Simulation summary

Q: What does DFT (r2SCAN) give for MnIr<sub>2</sub>Ga<sub>2</sub> (P-3m1)?
A: The crystal density is 12.22 g/cm3, the energy relative to competing phases is 89 meV atom⁻¹, the cohesive energy is 5.04 eV atom⁻¹ and the N(E<sub>F</sub>) is 0.34 per eV per atom.

Q: What does DFT (r2SCAN) give for YMnNiGe2 (P4/nmm)?
A: The crystal density is 6.78 g/cm3, the energy relative to competing phases is -11 meV atom⁻¹, the cohesive energy is 4.62 eV atom⁻¹ and the N(E<sub>F</sub>) is 0.37 per eV per atom.

Q: What does DFT (r2SCAN) give for MnCu<sub>3</sub>Al<sub>4</sub> (R-3m)?
A: The crystal density is 4.84 g/cm3, the energy relative to competing phases is 89 meV atom⁻¹, the cohesive energy is 3.83 eV atom⁻¹ and the N(E<sub>F</sub>) is 0.27 per eV per atom.

Q: What does DFT (PBEsol) give for AlB2-type chromium diboride (P6/mmm)?
A: The crystal density is 5.45 g/cm3, the energy relative to competing phases is 80 meV atom⁻¹ and the N(E<sub>F</sub>) is 0.51 per eV per atom.
In experiments on it, the density is 5.16 g/cm³ (AlB2 type, X-ray density).